When the etch step *Ga + *NH2 + HF(g) + NH3(g) → *Ga-F + NH3(g) + NH3(g) (HF turning NH2 into NH3, with NH3 as the proton's relay) on GaN(101̄0) with each topmost Ga capped by one NH₂ and each topmost N by one H (in-plane cell area of 0.99 nm²) is calculated with r²SCAN+rVV10, the newly formed Ga–F bond distance in the product state is 1.82 Å.